| compound | symmetry | case | method | remark | result |
|---|---|---|---|---|---|
| the gas-phase reaction Ni(acac)2 → Ni(acac) + acac | - | acac: acetylacetonate | optB88-vdW//PBE0-D3(BJ) | not checked against measurements; a ground state's spin is unsure | 298 K enthalpy of reaction 385.7 kJ/mol |
| an O vacancy near the interface of orthorhombic Hf0.5Zr0.5O2(100) on amorphous SiO2 | - | 0.6 Å into the amorphous SiO2 from interface 1, at a site bonded to 1 Hf + 1 Si | HSE06 | one site in one model; includes a wider rearrangement of the stack; not converged with the cell's size; this method missed its lab check; includes rebonding | mass-weighted structural difference between the equilibrium geometries in charge states +2 and 0 19.1 amu^½ Å |
| gaseous PdCl2(PMe3)2 | - | - | ωB97M-V//PBE0-D3(BJ) | - | ground-state spin multiplicity 1 |
| P21/c-Hf0.5Zr0.5O2 | - | -2% biaxial strain relative to the polar phase's (001) plane, lowest-energy orientation for this phase, one Hf16Zr16O64 SQS cell | r2SCAN+rVV10 | - | mean qB(Hf) 2.71 e; mean qB(Zr) 2.68 e; mean qB(O) -1.35 e |
| interstitial O in amorphous In-Ga-Zn-O with an In:Ga:Zn atomic ratio of 3:1:1 | - | site with a peroxide configuration at q = 0, one O bonded to two In (2.11, 2.11 Å), the other to Zn (2.06 Å) and In (2.15 Å), EF at the CBM, referenced to ½O2 | r2SCAN | a learned potential made the glass; not checked against measurements, and a related check on crystals missed; a single hole may be bound too weakly; one site in one model; a lower form of another sort isn't counted | E_f (q = -1) 0.19 eV |
| fluorinated monoclinic HfO2(-111), with 18.3 F per nm² | - | one impact of a neutral 5 eV Cl atom, incident along the normal, on a line that passes 1.14 Å from F 1.0 Å above the top and 1.30 Å from Hf 0.5 Å below the top, slab at 0 K, depths below the host's highest atom, negative above it | r2SCAN molecular dynamics | one trajectory, not a mean | distance from the projectile to the nearest atom at 93.8 fs 2.28 Å; distance from the projectile to the nearest atom at 129.8 fs 2.36 Å; distance from the projectile to the nearest atom at 171.8 fs 2.30 Å; distance from the projectile to the nearest atom at 213.8 fs 2.59 Å; distance from the projectile to the nearest atom at 255.8 fs 3.05 Å; distance from the projectile to the nearest atom at 294.8 fs 3.12 Å |
| Pt_6 cluster on the clean TiN(100) surface | - | putative global minimum, unreacted with the surface | PBEsol | the same calculation in r2SCAN+rVV10 missed its lab check; a larger cell may hold a lower, longer shape | binding energy per atom relative to isolated adatoms (positive = bound) 1.06 eV; adatom detachment energy (one atom, final state an isolated adatom) 1.79 eV; excess energy per atom relative to the bulk metal 1.03 eV; ΔE of fission into supported clusters of size 4 and 2 1.78 eV; ΔE of fission into supported clusters of size 3 and 3 1.40 eV |
| amorphous InGaZnO4 | - | Zn atom (bonded to 4 O; 3.67 Å from the defect) at interstitial H (charge +1; as a hydroxyl; nearest metals In at 2.4 Å, In at 2.7 Å, Zn at 2.8 Å, Ga at 2.8 Å and In at 2.9 Å) | LAK on r2SCAN geometries | such values missed their lab check; a learned potential made the glass | ⁶⁷Zn quadrupole coupling C_Q (eQV_zz/h) 20.2 MHz |
| the aqueous conversion of [ZrCl(OH)(H2O)6]²⁺ (dodecahedral, singlet) to [ZrCl(OH)(H2O)5]²⁺ (pentagonal bipyramidal, singlet) | - | balanced by liquid water | r2SCAN-D4/SMD//B3LYP-D4 with no outer waters | not checked against measurements | standard Gibbs energy change at 25 °C -3.2 kJ/mol |
| gaseous Ru(cod) | - | name: (1,5-cyclooctadiene)ruthenium | ωB97M-V//ωB97X-D3(BJ) | more diffuse functions might bind the anion more | Ru 5s weight in the excess-electron MO of the relaxed anion 59 %; C 2s weight in the excess-electron MO of the relaxed anion 4 %; fraction of the excess-electron orbital not spanned by the occupied free-atom shells at the anion equilibrium geometry 32 %; rms radius of the added electron's orbital at the anion equilibrium geometry 3.3 Å |
| an As dangling bond (backed by one As, one Ga and one In) near the interface of Al2O3 on As-terminated In0.5Ga0.5As(001) | - | 1.3 Å into the In0.5Ga0.5As from interface 1, the upper As-terminated (001) face of In0.5Ga0.5As against Al2O3, total charge 0, reaction: As• + HF → As-F + H | r2SCAN | one path at one site in one model; the released atom ends up bonded, not free; an end point may not be fully relaxed; may include a change elsewhere in the stack; more than one step, with one saddle converged; the path dips below its start; only H's modes are counted, with one too many at the saddle; not checked against measurements | vibrational zero-point term in the forward activation barrier for ¹H -0.053 eV; ZPE correction to the forward barrier (D) -0.038 eV; change in reverse barrier height due to zero-point energy, H case 0.019 eV; change in reverse barrier height due to zero-point energy, D case 0.013 eV; ZPE correction to the reaction energy (H) -0.072 eV; ΔE_ZPE (reaction, D) -0.051 eV |
| Ti(CH3CH(CH3)O)2 adsorbed on Si/Ti-terminated Ti5Si3(0001) | - | - | optB88-vdW//rev-vdW-DF2 | the same calculation in rev-vdW-DF2 missed its lab check; the program warned about an electronic state | energy of formation from Ti(s), CH4(g), H2O(g) and H2(g) -0.66 eV |
| amorphous-state AlOF | - | reaction AlI2* + F* → Al vacancy + AlFI2(g) at a top Al atom (originally bonded to 4 F and 2 O), rebuilt surface, 1.39 nm² simulation cell | rev-vdW-DF2//r2SCAN+rVV10 | not checked against measurements; a state may be metastable; one site of one small amorphous model | ΔE_des of the etch product 4.21 eV |
| Σ49 (9-14)[11-2] symmetric tilt grain boundary in bcc Nb | - | - | r2SCAN | this method missed its lab check; a lower structure may exist | grain boundary energy 1.337 J/m2; areal excess volume 0.21 Å |
| the reaction CH3CH(CH3)O* → CH3C(CH3)O* + H* on Mo(110) | - | - | harmonic transition-state theory on rev-vdW-DF2 | this method missed its lab check on barriers | log10 k_fwd (s⁻¹) at 200 °C 5.9; log10 k_fwd (s⁻¹) at 300 °C 7.1; log10 k_fwd (s⁻¹) at 400 °C 8.0; log10 kb (s⁻¹ per site, unit coverages) at 300 °C 6.1 |
| clean ruthenium (0001) surface | - | reaction [C5H14NSi]* + Hf(OtBu)4 → OtBu* + [C5H14NSi]Hf(OtBu)3* (Hf(OtBu)4 = tetrakis(tert-butoxo)hafnium) at a full inhibitor layer of (dimethylamino)trimethylsilane (bound by SiMe3(NMe2) → SiC5H14N* + ½ H2; 1.9 per nm²), less one molecule per cell,, cell footprint 1.57 nm², gas pressure set to 10 Pa | transition-state theory on optB88-vdW//r2SCAN+rVV10 | not checked against measurements; from a constrained structure, not a true saddle; with estimated vibrations | log10 of the first-order rate constant for reaction of the adsorbed species, in s⁻¹, at 250 °C -14.9 |
| CH3NH2 adsorbed on Al-terminated Al3Ti(110) | - | - | rev-vdW-DF2 | - | closest N(ads)–Al(surf) contact 2.08 Å; C–H bond length in the adsorbate 1.10 Å; C–N bond length in the adsorbate 1.49 Å; N–H bond length in the adsorbate 1.03 Å |
| RhTaSi | Pnma | r2SCAN-relaxed structure, b < a < c | HSE06 | - | ballistic conductance per unit area across the (001) plane 0.121 ×10¹⁵ S/m²; ballistic conductance per unit area across the (100) plane 0.116 ×10¹⁵ S/m²; ballistic conductance per unit area across the (010) plane 0.153 ×10¹⁵ S/m²; ballistic conductance per unit area across the (110) plane 0.143 ×10¹⁵ S/m²; ballistic conductance per unit area across the (101) plane 0.116 ×10¹⁵ S/m²; ballistic conductance per unit area across the (011) plane 0.148 ×10¹⁵ S/m² |
| aqueous ionization of [Cu(C2H7NO)(H2O)2]⁺ to [Cu(C2H7NO)(OH)] and H⁺ accompanied by H2O loss | - | ligand, in any protonation state: ethanolamine | ωB97M-V/C-PCM//B3LYP-D4 with no outer waters and a literature proton hydration energy | the same calculation in ωB97M-V/SMD missed its lab check | acid dissociation exponent at 25 °C 6.5 |
| CH3-terminated amorphous SiO2 (4.1 Si-CH3 nm⁻²) | - | F atom (bonded to Si of the surface) of reacted NF3 (split into CH3F2N (with CH3 from the slab, with no bond to the surface) and F (on Si)), surface concentration Γ = 0.69 nm⁻² | HSE06 ΔSCF on r2SCAN+rVV10 geometries | not checked against measurements; one small patch, and a learned potential made the glass; other products may be lower | F 1s CLS vs. N-bonded F in gas-phase NF3 -2.99 eV |
| SiHCl3 adsorbed on germanium (100)-(2×1) terminated with one Cl per dimer atom | - | associative (non-dissociative) adsorption at 0.78 nm⁻² | ωB97M-V//r2SCAN+rVV10 | not checked against measurements | E_slab+ads − E_slab − E_ads,free -0.32 eV |
| Si(100)-(2×1):F with one F on each dimer atom | - | etch step (*Si)2(*SiF)Si• + BCl3(g) → (*Si)2(*SiF)SiCl + BCl2(g) (the dangling bond taking Cl from BCl3), 1.18 nm^2 surface supercell | r2SCAN+rVV10 | not checked against measurements | reaction energy at infinite separation of both reactants and products 0.89 eV |
| CoCl2(10-14) | - | reaction Co(CH3CN)* + CH3CN(g) → Co(CH3CN)2* at a top Co atom (originally bonded to 5 Cl), 1.49 nm² cell | rev-vdW-DF2//r2SCAN+rVV10 | not checked against measurements | ΔE of ligand uptake -0.60 eV |
| amorphous In-Ga-Zn oxide (In:Ga:Zn = 10:1:1) | - | random atom, defect-free | HSE06 ΔSCF on r2SCAN geometries | not checked against measurements; a learned potential made the glass | Zn 2p ΔBE spread (1σ over 8 sites) 0.22 eV; mean Zn 2p core-level binding-energy shift over the 5 sites bonded to 4 O (relative to the Zn mean in the defect-free film) 0.05 eV; mean Zn 2p core-level binding-energy shift over the 3 sites bonded to 5 O (relative to the Zn mean in the defect-free film) -0.06 eV |
| the gas-phase dissociation WO2F⁺ → WO2⁺ + F | - | - | ωB97M-V//ωB97X-D3(BJ) | not checked against measurements | ΔE_diss(0 K) 5.20 eV |
| the transition state of the gas-phase abstraction SiHCl3 + SiH3 → SiHCl2 + SiH3Cl | - | doublet path | ωB97X-D3(BJ) | - | absolute value of the imaginary frequency 162 1/cm; interatomic distance of the additional Si···Si contact between the reactants 2.53 Å; MBO of the additional inter-reactant Si–Si bond 0.55; net Hirshfeld charge on the first reactant moiety -0.07 e; α minus β electron population on the first reactant's atoms 0.67 |
| SiF3-CH2CH2SiH3 in water | - | before the bond indicated by the dash is attacked | B3LYP-D4/C-PCM | - | Si–C distance to the leaving group 1.825 Å |
| pseudomorphic Cu on Ti(0001) | - | 1 monolayer | r2SCAN+rVV10 | the slab's magnetism may be an artefact | vacuum level relative to the Fermi level 3.70 eV; shortest interfacial bond length to substrate Ti 2.59 Å; magnitude of the Hirshfeld spin population N↑ − N↓ per atom in the top layer 0.00 Bohr magnetons; surface-layer d-band centre with respect to the Fermi level -2.87 eV |
| NH3 on clean Ag(111) | - | associative (non-dissociative) adsorption at 0.87 nm⁻² | RPBE | - | shortest bond length between an N atom of the adsorbate and an Ag atom of the surface 2.55 Å |
| GaHf | Pbcm | DFT structure at the r2SCAN level, a axis longest and c shortest | HSE06 | - | ballistic conductance per unit area across the (001) plane 0.331 ×10¹⁵ S/m²; ballistic conductance per unit area across the (100) plane 0.0930 ×10¹⁵ S/m²; ballistic conductance per unit area across the (010) plane 0.254 ×10¹⁵ S/m²; ballistic conductance per unit area across the (110) plane 0.202 ×10¹⁵ S/m²; ballistic conductance per unit area across the (101) plane 0.293 ×10¹⁵ S/m²; ballistic conductance per unit area across the (011) plane 0.311 ×10¹⁵ S/m² |
| monocation [Cu(C3H4N2)(H2O)3]⁺ in water solution | - | roughly seesaw, singlet, ligand bound by 1 ring N, protonated at ring N; ligand, in any protonation state: pyrazole | ωB97M-V/SMD//B3LYP-D4 with no outer waters | - | partial charge on Cu from IAO population analysis 0.72 e; intrinsic atomic orbital charge on the pyrazole ligand 0.10 e; average net charge per water ligand from IAO population analysis 0.06 e; IAO charge on the most positive H 0.437 e |
| Cl-loss channel forming OsO⁻ in DEA to gaseous OsOCl | - | - | r2SCAN-D4//ωB97X-D3(BJ) | not checked against measurements | thermodynamic threshold (T = 0 K) 2.60 eV |